Computed values

[r2SCAN] LaAlZrO5 (C2): formation energy per atom = -3.60 eV/atom
[r2SCAN] ditungsten boride (Fddd): formation energy per atom = -0.26 eV/atom [lab value: W2B (tetragonal C16 CuAl2-type, I4/mcm): formation enthalpy -65.3 kJ/mol (298 K)]
[r2SCAN] Ta2NbC3 (Immm): formation energy per atom = -0.67 eV/atom
[r2SCAN] MnBeSi (Cmcm), no spin: formation energy per atom = -0.07 eV/atom
[r2SCAN] Sc6MnNi (R3m): formation energy per atom = -0.07 eV/atom
[r2SCAN] Al2S3 (R-3c): formation energy per atom = -1.21 eV/atom [lab value: Al2S3 (P61): formation enthalpy -172.9 kcal/mol (298 K, combustion microbomb calorimetry)]
[r2SCAN] manganese monosilicide (Cmcm): formation energy per atom = -0.20 eV/atom [lab value: MnSi (P213): formation enthalpy -60.7 kJ/mol (298 K)]
[r2SCAN] In5Si2 (R-3m): formation energy per atom = 0.07 eV/atom